Calculated properties

DFT (r2SCAN) gives Mg$_3$Cd$_2$HgS$_6$ (magnesium cadmium mercury sulfide) [P3m1] a lattice constant a of 4.100 Å, a lattice constant c of 19.91 Å, a density of 3.958 g/cm³ and a mean distance to the nearest neighbour of 2.484 Å.

MACE-MPA-0 (machine-learned potential) predicts that TiVC2 [P63/mmc] has a shear modulus (Hill average) of 193.5 GPa, a Young's modulus (Hill average) of 484.9 GPa, an elastic constant C11 of 595.0 GPa, an elastic constant C12 of 179.4 GPa, an elastic constant C13 of 226.0 GPa and an elastic constant C33 of 496.3 GPa.

r2SCAN+D3(BJ) gives TiPtS$_3$Se [P3m1] (remark: without LO-TO splitting) a highest zone-center phonon of 381 cm-1.

optB86b-vdW predicts that A15 iron [Pm$\bar{3}$n] (under biaxial strain of -1.2% in the (001) plane) has a density of states within about 0.2 eV of the Fermi level of 1.233 states/eV per atom, a spin polarisation near the Fermi level of 4.38 % and a largest spin moment on one atom of 2.252 μB. As measured, unstrained Fe (fcc, Fm-3m) has an ordered moment of 0.7 μB (for Fe, metastable fcc phase).

evGW0@r2SCAN gives Al4S4TeSe [Imm2] a calculated band gap of 4.40 eV.

rVV10 predicts that MoPt$_2$S$_6$ (molybdenum platinum sulfide) [C2/m] has a calculated band gap of 0.00 eV.

SevenNet-0 (machine-learned potential) gives TiV$_2$Sb (titanium vanadium antimonide) [P4$_2$/mmc] a shear modulus (Hill average) of 50.96 GPa, a Young's modulus (Hill average) of 137.6 GPa, an elastic constant C11 of 257.2 GPa, an elastic constant C12 of 124.2 GPa, an elastic constant C13 of 105.2 GPa and an elastic constant C33 of 208.0 GPa.

DFT (r2SCAN) gives NaLaRuH$_6$ (sodium lanthanum ruthenium hydride) [F$\bar{4}$3m] (under +6.75% shear between [001] and [110]) a mean distance to the nearest neighbour of 1.884 Å, a shortest distance from Na to its first shell of neighbours of 2.505 Å and a longest distance from Na to its first shell of neighbours of 2.675 Å.

PET-MAD-S 1.6 (machine-learned potential) gives Pb$_2$CdSe$_2$Te [P$\bar{3}$m1] an elastic constant C44 of 26.79 GPa, a Poisson's ratio (Hill average) of 0.330, a longitudinal speed of sound in a polycrystal of 3.091 km/s, a transverse speed of sound in a polycrystal of 1.558 km/s and an elastic Debye temperature of 169.6 K.

PET-MAD-S 1.6 (machine-learned potential) predicts that Cu$_4$Zr$_2$Se$_3$S$_3$ [Cm] (under biaxial strain of -1.5% in the (001) plane) has a volume of 19.9 Å³/atom.

HSE06+BSE gives theta-Al2O3 [C2/m] a refractive index at 589 nm with excitons of 1.792. In the lab, Al2O3 (phase not stated) shows a refractive index of 1.76 (mean index).

DFT (r2SCAN) predicts that ScSeF [P63/mmc] has an electron effective mass of 0.41 m_e.

DFT (PBEsol) gives KAlSbH [R3m] (under biaxial strain of -1% in the (0001) plane) a lowest optical phonon at the zone centre (negative if imaginary) of 87.06 cm⁻¹, a mean electronic relative permittivity of 7.027, a long-wavelength refractive index (mean over directions) of 2.651 and a birefringence (extraordinary less ordinary index) of -0.683.

hybrid DFT (HSE06) gives CuGeP$_2$ [I$\bar{4}$2d] (remark: without LO-TO splitting) a highest zone-center phonon of 368 cm-1.

DD-RSH-CAM gives AlVO$_4$ (aluminum vanadate) [F$\bar{4}$3m] a calculated band gap of 8.22 eV.

hybrid DFT (HSE06) gives Mg$_2$HgZnTe$_4$ (magnesium mercury zinc telluride) [P3m1] a calculated smallest direct gap of 1.484 eV.